First-principles data

We ran LDA on CrO3 (space group Ama2) (-1.5% uniaxial strain along [001]) and found that its energy relative to the unstrained cell is 0.168 meV/atom and its uniaxial stress, positive in tension is -0.233 GPa. We ran PET-OMat-S (machine-learned potential) on Ba2 Fe3 La1 O9 (space group P-3m1, No. 164) (uniaxially strained by +2% along [11-20]) and found that its energy relative to the unstrained cell is 3.214 meV/atom and its uniaxial stress, positive in tension is 3.999 GPa. We ran EAM (force field) on FeCoPtNi (space group Pmmm) (+2% biaxial strain in the (001) plane, other dimensions held) and found that its energy relative to the unstrained cell is 10.62 meV/atom and its mean in-plane stress, positive in tension is 6.933 GPa. We ran SevenNet-0 (machine-learned potential) on Cr1 Ni1 Te2 (space group P-3m1, No. 164) (+3% axial strain along [11-20] at fixed cross-section) and found that its energy relative to the unstrained cell is 4.925 meV/atom and its uniaxial stress, positive in tension is 2.540 GPa. When a freestanding sheet of ordered ZrS<sub>0.5</sub>SeTe<sub>0.5</sub> (in-plane strain: -1%, biaxial) is calculated with WC, the energy relative to the unstrained cell is 2.272 meV/atom and the mean in-plane stress, positive in tension is -0.762 N/m. We ran PBEsol on ordered LiTa<sub>0.5</sub>Nb<sub>0.5</sub>O<sub>3</sub> (space group R-3, No. 148) (uniaxially strained by +0.5% along [11-20]) and found that its energy relative to the unstrained cell is 0.133 meV/atom and its uniaxial stress, positive in tension is 1.101 GPa. We ran SevenNet-0 (machine-learned potential) on Hf1 N6 Nb5 (space group C2/m, No. 12) (uniaxially strained by -0.75% along [100]) and found that its energy relative to the unstrained cell is 0.412 meV/atom and its uniaxial stress, positive in tension is -1.592 GPa. When ordered Mg<sub>0.5</sub>Zn<sub>0.5</sub>O (space group P3m1, No. 156) (uniaxially strained by +1.2% along [0001]) is calculated with rigid-ion Morse (force field), the energy relative to the unstrained cell is 0.407 meV/atom and the uniaxial stress, positive in tension is 0.961 GPa.